DFT results

| compound | symmetry | functional | result | experiment |
|---|---|---|---|---|
| CsRuO2 | Cmcm | r²SCAN | density ρ 4.49 g/cm³; decomposition energy ΔEd (compound minus competing phases) 91 meV atom⁻¹; cohesive energy of the solid 4.39 eV/atom | - |
| HgF2 | P42/mnm | r²SCAN | density ρ 7.91 g/cm³; decomposition energy ΔEd (compound minus competing phases) 50 meV atom⁻¹; cohesive energy of the solid 2.30 eV/atom | HgF2 (Fm-3m): cohesive energy = 2.25 eV per atom (heats of formation) |
| Y2(BF4)F5 | P21/m | r²SCAN+rVV10 | density ρ 3.98 g/cm³; decomposition energy ΔEd (compound minus competing phases) 81 meV atom⁻¹; cohesive energy of the solid 5.87 eV/atom | - |
| CaFe2O4 | P21 | r²SCAN+U | density ρ 3.67 g/cm³; decomposition energy ΔEd (compound minus competing phases) 54 meV atom⁻¹ | CaFe2O4 (Pnma): density = 4.68 g/cm³ |
| RbNaCoMnSe3 | P-1 | r²SCAN | density ρ 3.71 g/cm³; decomposition energy ΔEd (compound minus competing phases) 43 meV atom⁻¹; cohesive energy of the solid 3.44 eV/atom | - |
| NaAlTe2 | P3121 | r²SCAN | density ρ 3.83 g/cm³; decomposition energy ΔEd (compound minus competing phases) 56 meV atom⁻¹; cohesive energy of the solid 3.08 eV/atom | - |
| Bi2TeSe6 | P21 | r²SCAN+rVV10 | density ρ 6.27 g/cm³; decomposition energy ΔEd (compound minus competing phases) 20 meV atom⁻¹; cohesive energy of the solid 2.87 eV/atom | - |
| CsCe(CO3)2 | C2/c | r²SCAN+rVV10 | density ρ 4.30 g/cm³; decomposition energy ΔEd (compound minus competing phases) -41 meV atom⁻¹; cohesive energy of the solid 6.08 eV/atom | - |
| CuCo2Se3 | P21/m | r²SCAN+rVV10 | density ρ 7.05 g/cm³; decomposition energy ΔEd (compound minus competing phases) 95 meV atom⁻¹; cohesive energy of the solid 3.93 eV/atom; total density of states (TDOS) at EF 0.36 per eV per atom | - |
| V4As3 | Cmcm | PBEsol | density ρ 7.11 g/cm³; total density of states (TDOS) at EF 0.82 per eV per atom | - |
| Mn2BeAs2 | P42/nmc | r²SCAN | density ρ 4.99 g/cm³; decomposition energy ΔEd (compound minus competing phases) 88 meV atom⁻¹; cohesive energy of the solid 3.48 eV/atom | - |
| LiNi2IrO6 | R3 | r²SCAN | density ρ 7.25 g/cm³; decomposition energy ΔEd (compound minus competing phases) 70 meV atom⁻¹; cohesive energy of the solid 4.66 eV/atom; total density of states (TDOS) at EF 0.22 per eV per atom | - |